Simulation summary

| Compound | Symmetry | Case | Theory | Result |
|---|---|---|---|---|
| Ni3SnN | Pm-3m | -1.5% biaxial strain in the (111) plane | optB88-vdW | D(E) averaged from about 0.2 eV below to about 0.2 eV above EF 0.804 states/eV per atom; strain energy per atom 2.374 meV atom⁻¹; average in-plane stress (σxx + σyy)/2 (tensile > 0) -2.524 GPa |
| Ta3Li2 | I4/mmm | on the lattice of Ta3Cu2 | r²SCAN | D(E) averaged from about 0.2 eV below to about 0.2 eV above EF 0.573 states/eV per atom |